Simulation summary

compound; symmetry; theory; ΔE_mix vs. I4/m Li4PtO4 and I4/m Na4PtO4 [meV/atom]
NaLi3PtO4; #8; r²SCAN; 31.69